trigonal Y4CuAg3Se8 in P3m1; HSE06 hybrid DFT; volume 25.7 Å³/atom
monoclinic CaLaAgTe3 in P21/m, (010)-oriented surface, 4.3 Å thick film; r2SCAN meta-GGA; ionization energy 5.70 eV